First-principles data

crystal & space group & system & functional & remark & result \\
\hline
tetragonal strontium germanide (Sr₅Ge₃) & I4/mcm & point defect Si_Ge (8-fold site), 1 in every 12 substituted & HSE06 & - & density of states within about 0.4 eV of the Fermi level 0.343 states/eV per atom \\
trigonal WTi₂SiC₄ & P3m1 & - & r2SCAN & - & lattice constant a 3.242 Å; lattice constant c 10.84 Å; density 5.987 g/cm³; mean distance to the nearest neighbour 1.961 Å; shortest distance between two atoms 1.853 Å \\
rhombohedral SrGeF₆ & R-3m & (11-20)-oriented surface, film 7.1 angstroms in thickness & HSEsol & - & ionization energy 11.2 eV \\
andalusite (Al₂SiO₅) & - & point defect Ag_Al (6-fold site), 1 in every 8 substituted & HSE06 & - & lattice constant a 7.941 Å; lattice constant b 8.025 Å; lattice constant c 5.616 Å; mean distance from the doped site to its 6 nearest neighbours 2.151 Å; change in volume per atom 4.642 % \\
lithium bromide (LiBr) & - & (11-20)-oriented slab, about 8 Å thick, with chlorine in place of the outermost bromine & HSE06 & - & electron affinity 1.6 eV \\
rhombohedral Cu₄Al₃ intermetallic & R3m & - & r2SCAN & doubtful & density of states within about 0.4 eV of the Fermi level 0.252 states/eV per atom \\
In2SeS & Imm2 & sheet, 1 layer & HSE06+D3(BJ) & - & calculated smallest direct gap 2.632 eV \\
tetragonal MgLa₃Al₂ intermetallic & P4/mmm & point defect Zn_Al, 1 in every 8 substituted & PBEsol & - & substitution energy 0.1 eV \\
In2AlP3 & C222 & - & HSE06 & - & calculated widest gap near the Fermi level 2.171 eV; calculated gap between filled and empty levels 2.171 eV \\
monoclinic Zr₅TiPt₄Ni₂ intermetallic & Pm & - & HSE06 & doubtful: it includes the strain energy of another functional's geometry & formation energy -0.9 eV per atom \\
Zr2AlN & R-3m & neutral Al-on-Zr antisite, 52-atom cell & r2SCAN & - & density of states within about 0.4 eV of the Fermi level 0.372 states/eV per atom \\
monoclinic yttrium bismuth oxide (YBiO₄) & C2/c & - & HSE06 & - & formation energy -2.0 eV per atom \\
CsCl-type CaHg & - & point defect Ga_Hg, 1 in every 16 substituted & r2SCAN & - & density of states within about 0.4 eV of the Fermi level 0.552 states/eV per atom \\
cubic InAs & F-43m & point defect Ag_In, 1 in every 16 substituted & vdW-DF3-opt1 & - & calculated gap between filled and empty levels 0.000 eV \\
tetragonal LuZnSn₂ intermetallic & P4/nmm & (100)-oriented surface, film 6.4 angstroms in thickness & PBEsol & - & work function 4.3 eV \\
rhombohedral In₅Ga₃P₄As₄ & R3m & neutral point defect v_P (site 1 of 4), pure-element reservoirs, 48-atom supercell & LDA & doubtful: it includes the strain energy of another functional's geometry & formation energy 2.7 eV \\
trigonal lithium lutetium telluride (LiLuTe₂) & P-3m1 & (11-20)-oriented surface, film 4.2 angstroms in thickness & HSE06 & - & ionization energy 6.2 eV \\
monoclinic indium gallium aluminum phosphide (In₄Ga₂AlP₇) & Cm & neutral point defect Al_P (site 3 of 7), supercell size: 42 atoms & MS1 & doubtful: the moment doesn't fit the electron count, so bands are partly filled on this k-mesh & calculated widest gap near the Fermi level 1.123 eV; calculated gap between filled and empty levels 0.000 eV \\
2H-ZnSe & - & point defect W_Zn, 1 in every 18 substituted & TASK & - & calculated gap between filled and empty levels 0.000 eV \\
tetragonal MgTi₂Rh₃ intermetallic & P4/mmm & point defect Ni_Rh (next to 4 Mg, 6 Rh and 4 Ti), 1 in every 12 substituted & r2SCAN & - & lattice constant a 3.100 Å; lattice constant c 9.231 Å; mean distance from the doped site to its 14 nearest neighbours 2.853 Å; change in volume per atom -0.413 % \\
monoclinic Sc₂Sb₂Se₃Te₃ & Cm & nanosheet, layer count 1 & vdW-DF3-opt1 & doubtful & ionization energy 5.1 eV \\
Fr2Se3 & Cmc21 & (110) surface, 6.5 Å film & r2SCAN & - & electron affinity 2.1 eV \\
Ag4Cu & I4/m & - & PBEsol & - & volume 16 Å³ per atom \\
iron zirconium silicide (Fe₂Zr₃Si₄) & - & (010)-oriented slab, about 8 Å thick, orientation given in the ordered crystal's axes, with manganese in place of the outermost iron & HSE06 & - & density of states within about 0.2 eV of the Fermi level 0.344 states/eV per atom; spin polarisation near the Fermi level -8.05 %; largest spin moment on one atom 3.931 μB \\
orthorhombic ordered Mg₀.₅Zn₀.₅Se & Pmc2₁ & - & PET-MAD-S 1.6 (machine-learned potential) & without LO-TO splitting & highest zone-center phonon 297 cm⁻¹ \\
rhombohedral SrCaPtAl intermetallic & R3m & point defect Au_Pt, doped with 25% gold & WC & - & density of states within about 0.4 eV of the Fermi level 0.771 states/eV per atom \\
monoclinic rubidium lithium zirconium telluride (Rb₂Li₂ZrTe₄) & C2 & neutral point defect v_Te, pure-element reservoirs, 36-atom supercell & vdW-DF-C09 & doubtful: it includes the strain energy of another functional's geometry & formation energy 3.8 eV \\
monoclinic barium calcium indium antimonide (Ba₂CaIn₂Sb₄) & C2/m & (010)-oriented surface, film 7.7 angstroms in thickness & HSE06 & doubtful: it includes the strain energy of another functional's geometry & surface energy 0.5 J/m² \\
orthorhombic lanthanum iridium phosphide (La₃Ir₄P₄) & Immm & point defect Au_Ir (4-fold site), 1 in every 12 substituted & HSE06 & - & density of states within about 0.4 eV of the Fermi level 0.279 states/eV per atom \\
tetragonal ordered MgZr₀.₅Ti₀.₅ & P4mm & (110)-oriented surface, film 4.2 angstroms in thickness & SCAN+rVV10 & - & work function 3.5 eV \\
orthorhombic Ag₂In₃Bi intermetallic & Fmm2 & - & SevenNet-l3i5 (machine-learned potential) & without LO-TO splitting & highest zone-center phonon 116 cm⁻¹ \\
Sn5S6 & C2/m & (010) surface, 11.2 Å film & HISS & - & calculated smallest direct gap 1.267 eV \\